Crystal & System & Theory & Remark & Isotropic hyperfine coupling constant of ¹⁷⁷Hf [MHz] & b(¹⁷⁷Hf) in A∥ = a + 2b [MHz] \\
\hline
monoclinic hafnium(IV) oxide & Ti-on-Hf substitution, charge -1, spin 1/2, about C1 symmetry, nucleus: Hf with 7 O at 2.07 to 2.26 Å, 3.42 Å from the atom with the most spin & DD-PBE0 on HSE06 geometries & hardly checked against measurements for such a metal; the isotropic part lacks core polarization & 4.84 & -0.13 \\